Calculations on Hf substituting for Ti in TiCr2 [Fd-3m] (1 in 8) with SOGGA yield a density of states within about 0.4 eV of the Fermi energy of 0.660 states/eV per atom.
Calculations on Ag substituting for Au (next to 12 Au) in RhAu7 [Fm-3m] (1 in 28) with hybrid DFT (HSE06) yield a density of states within about 0.4 eV of the Fermi energy of 0.412 states/eV per atom.